Simulation summary

crystal	symmetry	case	method	remark	result
AgCd₂GaO₄	#121	-	r²SCAN + SOC	The undoped crystal's own electrons and holes change the coefficient by 10 μV/K or more up to 10²⁰ per cm³ at 300 K, up to 10²¹ at 600 K and up to 10²¹ at 900 K, and the second set's often at heavier doping and lower temperature too. Those values, of which some even have their sign reversed, hang on the overlap, and on giving electrons and holes the same relaxation time. r2SCAN can close a real gap. HSE06 gives these bands a gap of 1.07 eV	undoped electrical conductivity over relaxation time along the a axis at 300 K 1.7 ×10¹⁸ per Ω m s; undoped electrical conductivity over relaxation time along the a axis at 600 K 4.4 ×10¹⁸ per Ω m s; undoped electrical conductivity over relaxation time along the a axis at 900 K 7.7 ×10¹⁸ per Ω m s; ratio of c-axis electrical conductivity to relaxation time at 300 K without doping 2.2 ×10¹⁸ per Ω m s; ratio of c-axis electrical conductivity to relaxation time at 600 K without doping 5.0 ×10¹⁸ per Ω m s; ratio of c-axis electrical conductivity to relaxation time at 900 K without doping 8.2 ×10¹⁸ per Ω m s
Ti₂Pd₂GaBi	#122	-	r2SCAN meta-GGA	without LO-TO splitting	highest Γ-point phonon frequency 259 cm^-1
Sr₄SnS₅	#79	p-type carriers	HSE06 + SOC	-	thermoelectric power (TEP) at 600 K with doping of 1e+18 per cubic centimetre 671 uV/K; thermoelectric power (TEP) at 600 K with doping of 1e+19 per cubic centimetre 473 uV/K; thermoelectric power (TEP) at 600 K with doping of 1e+20 per cubic centimetre 273 uV/K; thermoelectric power (TEP) at 600 K with doping of 1e+21 per cubic centimetre 61 uV/K
α-ZrF₄	-	for T = 300 K	r2SCAN meta-GGA	-	phonon frequency at 50% of cumulative κ_lat (grain size 100 nm) 78 cm^-1; phonon frequency at 90% of cumulative κ_lat (grain size 100 nm) 179 cm^-1
AgGaGeS₄	#82	-	r2SCAN meta-GGA	-	average LO phonon energy 33 meV
Ac2GeCl2	P-3m1	at 600 K	r²SCAN+rVV10	-	phonon frequency at 50% of cumulative κ_lat (grain size 100 nm) 43 cm^-1; phonon frequency at 90% of cumulative κ_lat (grain size 100 nm) 101 cm^-1
ScRhSi₂	#62	-	r2SCAN meta-GGA	-	electron-phonon resistivity at 300 K 41.0 μΩ-cm
SrWON₂	#1	-	r²SCAN + SOC	The undoped crystal's own electrons and holes change the coefficient by 10 μV/K or more up to 10¹⁹ per cm³ at 900 K, and the second set's often at heavier doping and lower temperature too. Those values hang on the gap, and on giving electrons and holes the same relaxation time. r2SCAN usually makes a gap too narrow. HSE06 gives these bands a gap of 1.41 eV	S_undoped(600 K) -184 uV/K; S_undoped(900 K) -137 uV/K
UP₂S₆	#84	for T = 300 K	r²SCAN+rVV10	-	κ_L along a in a single 100 nm grain 1.1 W m-1 K-1; κ_L ∥ b (within one 100 nm grain) 1.1 W m-1 K-1; intragranular κ_lat along the c axis (grain size 100 nm) 1.7 W m-1 K-1
BiTa2O6F	Imma	electrons	r²SCAN + SOC	-	(S²σ/τ)_max at T = 300 K subject to abs(S) ≥ 100 μV/K 3.6 ×10¹⁰ W/(m K² s)
Sr3Sc(BO3)3	R-3	-	r2SCAN meta-GGA	-	single-axis rms displacement u_rms (Sr, 298 K) 0.084 Å; single-axis rms displacement u_rms (Sc, 298 K) 0.069 Å; single-axis rms displacement u_rms (B, 298 K) 0.077 Å; single-axis rms displacement u_rms (O, 298 K) 0.092 Å
LaCuO₂	#194	electrons as charge carriers	r²SCAN + SOC	-	maximum PF/τ at 300 K 20 ×10¹⁰ W/(m K² s); maximum PF/τ at 600 K 47 ×10¹⁰ W/(m K² s); maximum PF/τ at 900 K 66 ×10¹⁰ W/(m K² s)
Ba₂Cd₂As₃	#12	for T = 300 K	r²SCAN+rVV10	-	κ_L along a 1.6 W m-1 K-1; LTC along the b-axis 2.2 W m-1 K-1; κ_L,c 1.7 W m-1 K-1
ZnGa₂GeN₄	#121	-	r2SCAN meta-GGA	-	highest phonon frequency ω_max 785 cm^-1; frequency of the highest longitudinal optical (LO) mode at the Γ point 785 cm^-1; mean phonon frequency 419 cm^-1; equivalent Debye temperature for the first phonon frequency moment 805 K; largest frequency gap in the phonon band structure 138 cm^-1; ZPVE 78.0 meV/atom
MgZnSe₂	#31	-	r²SCAN and r²SCAN+rVV10	-	n_a 2.295; refractive index n_b (E ∥ b) 2.266; n (E ∥ c) 2.275
ScPS₄	#2	P 2p3/2 XPS peak	HSE06 hybrid DFT	-	core-level-to-VBM binding energy difference 130.64 eV